Calculated properties

At the DFT (PBE) level, Sn2SSe (Imma) shows a total-energy difference E − E(ordered R-3m) of 4.799 meV per atom. According to DFT-LDA, Pb2SSe (Imma) (remark: doubtful: it includes the strain energy of another functional's geometry) has a total-energy difference E − E(ordered R-3m) of 4.820 meV per atom.